Simulation summary

c-indium(III) oxide, Mo<sub>In</sub>–C<sub>O</sub> center, q = +1, 6-fold coordinated In site, host In–O bond lengths 2.13–2.23 Å / r²SCAN / mean Bader charge per atom for 2 In atoms lying 3.9 Å from the defect center: 1.93 e / O Bader charge (one atom, 4.8 Å from the defect center): -1.27 e